We ran DFT-PBEsol on Hg2CdTe3 [Imm2] and found that its calculated energy gap is 0.00 eV.

When PbPtWO₆ [P312] is calculated with mBJ, the calculated energy gap is 2.67 eV.

We ran DFT-PBEsol on IrRhIn₂ [Pmmm] and found that its calculated energy gap is 0.00 eV.

We ran r2SCAN+D3(BJ) on NbTeSe₄ [C2/c] and found that its calculated energy gap is 0.00 eV.

We ran DFT-PBEsol on HfCuSi2 [P4/nmm] (-1.2% biaxial strain in the (001) plane) and found that its calculated energy gap is 0.00 eV.

We ran HSE12s on dihafnium silicide (Hf₂Si) [I4/mcm] and found that its calculated energy gap is 0.00 eV.

We ran DFT-PBEsol on Ba₂ZnSbO₆ [Fm-3m] (using the Ba₂MgSbO₆ cell parameters) and found that its calculated energy gap is 0.00 eV.

We ran evGW0@r2SCAN on ordered NaLiS₀.₅Se₀.₅ [P4mm] and found that its calculated energy gap is 4.84 eV.

When rocksalt yttrium monosulphide is calculated with mBEEF, the calculated energy gap is 0.00 eV. Experiment gives it a band gap of 0 eV (a metal, no gap).

When Ru₂CuAl [P4mm] is calculated with DFT-HSE06, the calculated energy gap is 0.00 eV.

We ran DFT-HSE06 on tantalum heminitride (Ta₂N) [P6₃/mmc] (using the Re₂N cell parameters) and found that its calculated energy gap is 0.00 eV. Experimentally, unstrained Ta2N (hexagonal, P63/mmc) has a band gap of 0 eV (metallic, no gap).

We ran DFT-HSE06 on LiBa2AgBi2 [P-6m2] and found that its calculated energy gap is 0.36 eV.

When Ti₈NbVCo₂ [I4/mmm] (+1% biaxial strain parallel to (001)) is calculated with DFT-HSE06, the calculated energy gap is 0.00 eV.

When diamond-cubic germanium is calculated with OFR2 (remark: doubtful: the gap is so narrow that the bands may be crossed or inverted), the calculated energy gap is 0.12 eV.

When TiP₂S₆ [R3] is calculated with optB88-vdW, the calculated energy gap is 1.17 eV.

We ran DFT-HSE06 on Sn₄F₄I₃Br [Cm] and found that its calculated energy gap is 2.60 eV.

When SrPt₂GeAl [I-4m2] is calculated with DFT-HSE06, the calculated energy gap is 0.00 eV.

When ScHfAl [P4/nmm] (on the lattice of ScHfSn) is calculated with DFT (LDA), the calculated energy gap is 0.00 eV.

We ran r2SCAN+D3(BJ) on Sr₂ZnO₃ [Pnma] (+2% biaxial strain parallel to (100)) and found that its calculated energy gap is 3.12 eV.

We ran DFT-HSE06 on RbKS [P4₂/mmc] and found that its calculated energy gap is 2.95 eV.

We ran DFT-HSE06 on InGa₂AsSb₂ [P3m1] and found that its calculated energy gap is 0.00 eV.

We ran HSEsol on NbAu₂ [I4/mmm] and found that its calculated energy gap is 0.00 eV.

When orthorhombic cesium lead tribromide (+0.8% uniaxial strain parallel to [001]) is calculated with HISS, the calculated energy gap is 4.02 eV.

We ran DFT-HSE06 on TiRuCoGa [F-43m] (under 4 GPa) (remark: doubtful) and found that its calculated energy gap is 0.46 eV.